DFT results

Task: estimate the HSE06 result for LuB12 in Fm-3m (on the lattice of NpB12).
Answer: near-Fermi-level density of states (DOS, window half-width ≈ 0.4 eV) 0.064 states/eV per atom

Q: What does LDA give for Bi2Ir2O7 pyrochlore (+1.5% biaxial strain in the (111) plane, other dimensions held)?
A: The near-Fermi-level density of states (DOS, window half-width ≈ 0.4 eV) is 0.358 states/eV per atom.

Task: estimate the PBEsol result for Fe3Pd2Ni in Imma (+1.6% biaxial strain in the (001) plane).
Answer: near-Fermi-level density of states (DOS, window half-width ≈ 0.4 eV) 0.734 states/eV per atom, DOS spin polarization near EF -50.98 %, max. atomic spin moment ms 2.903 μ_B, E_strained − E_unstrained 4.277 meV atom⁻¹ and average of the two in-plane principal stresses (tension taken as positive) 3.317 GPa

Q: What does HSE06 give for Ca4Cu8GaGeAs6 in I-42m (remark: doubtful)?
A: The near-Fermi-level density of states (DOS, window half-width ≈ 0.4 eV) is 0.247 states/eV per atom.

Q: What does r2SCAN give for AgAu4PdSn2 in Pm?
A: The near-Fermi-level density of states (DOS, window half-width ≈ 0.4 eV) is 0.334 states/eV per atom.

Q: What does r2SCAN give for Au2Sn3Pb in P42/mcm (remark: doubtful: the k-mesh, or the interpolation on it, may be too coarse)?
A: The near-Fermi-level density of states (DOS, window half-width ≈ 0.4 eV) is 0.541 states/eV per atom.

Q: What does PBEsol give for TiCr2AlC2 in P63/mmc (+3.38% shear strain between [11-20] and [0001])?
A: The near-Fermi-level density of states (DOS, window half-width ≈ 0.4 eV) is 0.663 states/eV per atom, the DOS spin polarization near EF is 15.94 %, the max. atomic spin moment ms is 0.676 μ_B, the E_strained − E_unstrained is 5.121 meV atom⁻¹ and the tangential stress is 4.559 GPa.

Task: estimate the HSE06 result for CrPt12Zn3 in P4/mmm (-1% biaxial strain in the (001) plane).
Answer: near-Fermi-level density of states (DOS, window half-width ≈ 0.4 eV) 0.589 states/eV per atom, DOS spin polarization near EF 4.67 %, max. atomic spin moment ms 3.094 μ_B, E_strained − E_unstrained 2.404 meV atom⁻¹ and average of the two in-plane principal stresses (tension taken as positive) -2.906 GPa

Task: estimate the HSE06 result for Co3RuNi4Si4 in P-1 (-2% biaxial strain in the (100) plane).
Answer: near-Fermi-level density of states (DOS, window half-width ≈ 0.4 eV) 0.482 states/eV per atom

Task: estimate the HSEsol+SOC result for ordered In4BiAs0.5P1.5 in Pm.
Answer: near-Fermi-level density of states (DOS, window half-width ≈ 0.4 eV) 0.291 states/eV per atom

Q: What does PBEsol give for YFe2Al2 in I4/mmm (spins alternating (110) planes)?
A: The near-Fermi-level density of states (DOS, window half-width ≈ 0.4 eV) is 1.035 states/eV per atom, the max. atomic spin moment ms is 0.844 μ_B and the E − EFM (reference started ferromagnetic) is 0.05 meV per Fe atom.

Q: What does r2SCAN give for LiScPdGe in P-43m?
A: The near-Fermi-level density of states (DOS, window half-width ≈ 0.4 eV) is 0.418 states/eV per atom and the energy relative to the ordered F-43m structure is 270.4 meV atom⁻¹.

Q: What does PBEsol give for NaAgBaCoV2O8 in P3m1?
A: The near-Fermi-level density of states (DOS, window half-width ≈ 0.4 eV) is 0.270 states/eV per atom, the DOS spin polarization near EF is -97.03 % and the max. atomic spin moment ms is 2.498 μ_B.

Task: estimate the vdW-DF-C09 result for In8AsPS4 in Amm2.
Answer: near-Fermi-level density of states (DOS, window half-width ≈ 0.4 eV) 0.247 states/eV per atom

Task: estimate the SOGGA result for Ti2V2SSe7 in P3m1.
Answer: near-Fermi-level density of states (DOS, window half-width ≈ 0.4 eV) 0.486 states/eV per atom, DOS spin polarization near EF -15.26 % and max. atomic spin moment ms 0.906 μ_B

Q: What does PBEsol give for 9R-BaRuO3 in R-3m (+1.5% uniaxial strain along [1-100])?
A: The near-Fermi-level density of states (DOS, window half-width ≈ 0.4 eV) is 0.595 states/eV per atom, the E_strained − E_unstrained is 1.259 meV atom⁻¹ and the axial stress under uniaxial loading (tensile positive) is 2.108 GPa.

Q: What does r2SCAN+rVV10 give for HfPt3Se5Te3 in P3m1?
A: The near-Fermi-level density of states (DOS, window half-width ≈ 0.4 eV) is 0.289 states/eV per atom.

Task: estimate the r2SCAN result for Hf3Bi2Sb in Cmcm.
Answer: near-Fermi-level density of states (DOS, window half-width ≈ 0.4 eV) 0.477 states/eV per atom

Task: estimate the r2SCAN result for IrBiO4 in C2/c.
Answer: near-Fermi-level density of states (DOS, window half-width ≈ 0.4 eV) 0.554 states/eV per atom

Q: What does WC give for Zr4NiGa in P4/mcc?
A: The near-Fermi-level density of states (DOS, window half-width ≈ 0.4 eV) is 1.274 states/eV per atom.

Task: estimate the SCAN+rVV10 result for Rh2AgGe in Pm-3m.
Answer: near-Fermi-level density of states (DOS, window half-width ≈ 0.4 eV) 0.515 states/eV per atom

Task: estimate the HSE06 result for FePb4 in P4/mcc (remark: doubtful).
Answer: near-Fermi-level density of states (DOS, window half-width ≈ 0.4 eV) 0.396 states/eV per atom and highest Gamma-point phonon wavenumber of the calculated cell 165.2 1/cm

Q: What does HSE06 give for Sc3As2Bi in P63/mmc (on the lattice of Sc3P2Bi)?
A: The near-Fermi-level density of states (DOS, window half-width ≈ 0.4 eV) is 0.242 states/eV per atom.

Task: estimate the rev-vdW-DF2 result for Zr3W3C5 in Cm.
Answer: near-Fermi-level density of states (DOS, window half-width ≈ 0.4 eV) 0.373 states/eV per atom

Task: estimate the rVV10 result for C12H8N2Te4 in P-1 (at 1 GPa).
Answer: near-Fermi-level density of states (DOS, window half-width ≈ 0.4 eV) 0.099 states/eV per atom

Task: estimate the r2SCAN result for TaV3Cu2 in C2/m.
Answer: near-Fermi-level density of states (DOS, window half-width ≈ 0.4 eV) 0.859 states/eV per atom and energy relative to the ordered Amm2 structure -1.537 meV atom⁻¹

Task: estimate the PBEsol result for Au6In5Bi in R32 (+4.5% uniaxial strain along [1-100]).
Answer: near-Fermi-level density of states (DOS, window half-width ≈ 0.4 eV) 0.379 states/eV per atom and axial stress under uniaxial loading (tensile positive) 2.143 GPa

Q: What does SCAN give for HfTi2PdNi3P4 in Pm (-1% biaxial strain in the (001) plane)?
A: The near-Fermi-level density of states (DOS, window half-width ≈ 0.4 eV) is 0.328 states/eV per atom.

Task: estimate the LDA result for Hf6Co4Si3Ge3 in Amm2.
Answer: near-Fermi-level density of states (DOS, window half-width ≈ 0.4 eV) 0.737 states/eV per atom

Q: What does r2SCAN give for BaMn2PSb in I4mm (no spin)?
A: The near-Fermi-level density of states (DOS, window half-width ≈ 0.4 eV) is 1.046 states/eV per atom.

Q: What does PBEsol give for MnW5 in Cmmm (spins ferromagnetic)?
A: The near-Fermi-level density of states (DOS, window half-width ≈ 0.4 eV) is 0.769 states/eV per atom, the DOS spin polarization near EF is 34.62 % and the max. atomic spin moment ms is 1.526 μ_B.

Task: estimate the r2SCAN+D3(BJ) result for Nb2Sn3Te10 in C2/m.
Answer: near-Fermi-level density of states (DOS, window half-width ≈ 0.4 eV) 0.466 states/eV per atom